First-principles data

A Si atom (in Cl3Si; bonded to 3 Cl, and to O of the surface) of the adsorbed product of the step SiCl4 → SiCl3* + Cl* on pristine (-111) facet of m-HfO2 (θ = 0.76 nm⁻²) was studied in r2SCAN+rVV10 (remark: the product may have lower forms), where its shortest Si–Cl bond length equals 2.02 angstrom, its Si-Cl bond length (max) equals 2.09 angstrom, its distance from adsorbate Si to the bonded surface O atom equals 1.60 angstrom and its height above the topmost non-hydrogen atom of the adsorbate-free surface equals 1.6 angstrom.